TPSS predicts that Hf3Ti3C4 (P3m1) (at 12 GPa) has a density of states within about 0.2 eV of the Fermi level of 0.406 states/eV per atom.

PW91 predicts that MnFeCo₂ (P4/mmm, no. 123) has a density of states within about 0.2 eV of the Fermi level of 0.508 states/eV per atom, a mean Fermi velocity of 2.976 10⁵ m/s, a spin polarisation near the Fermi level of 60.77 % and a largest spin moment on one atom of 3.113 μB.

rSCAN gives W2Nb (I4/mmm) a density of states within about 0.2 eV of the Fermi level of 0.373 states/eV per atom and a mean Fermi velocity of 8.485 10⁵ m/s.

PBEsol predicts that LuYOsMg (F-43m, no. 216) (+0.8% axial strain in the [110] direction) has a density of states within about 0.2 eV of the Fermi level of 0.593 states/eV per atom, a mean Fermi velocity of 4.605 10⁵ m/s, an energy relative to the unstrained cell of 0.317 meV/atom and a uniaxial stress, positive in tension of 0.678 GPa.

SCAN predicts that SnSi₃C₂Ge₂ (Pmm2, no. 25) (+3% biaxial strain parallel to (001)) has a density of states within about 0.2 eV of the Fermi level of 0.222 states/eV per atom, an energy relative to the unstrained cell of 16.48 meV/atom and a mean in-plane stress, positive in tension of 5.014 GPa.

PBE predicts that Ga₂AsSb (P-4m2, no. 115) (external pressure of 3 GPa) has a density of states within about 0.2 eV of the Fermi level of 0.379 states/eV per atom.

vdW-DF-C09 predicts that InGe (F-43m, no. 216) (external pressure of 4 GPa) has a density of states within about 0.2 eV of the Fermi level of 0.631 states/eV per atom, a mean Fermi velocity of 7.330 10⁵ m/s, an elastic constant C11 of 57.71 GPa, an elastic constant C12 of 68.64 GPa and an elastic constant C44 of -7.35 GPa.

PBE predicts that IrNiGe2 (Pmn21) (+2% biaxial strain in the (001) plane) has a density of states within about 0.2 eV of the Fermi level of 0.223 states/eV per atom.

LDA predicts that Al₃Pt₂ (R-3m, no. 166) (using the Al₃Ni₂ cell parameters) (remark: doubtful) has a density of states within about 0.2 eV of the Fermi level of 0.438 states/eV per atom.

PBE gives rutile niobium dioxide a density of states within about 0.2 eV of the Fermi level of 0.498 states/eV per atom.

LAK gives ZrWMo2N4 (P2/m) (+3% uniaxial strain along [010], other dimensions held) a density of states within about 0.2 eV of the Fermi level of 0.459 states/eV per atom.

PBE gives HfZrTiN3 (P3m1) a density of states within about 0.2 eV of the Fermi level of 0.342 states/eV per atom.